Computed values

We ran PET-OMat-S (machine-learned potential) on titanium silicide (TiSi$_{2}$) (Fm-3m) and found that its energy difference ΔE with respect to the Fddd phase is 679.5 meV atom⁻¹.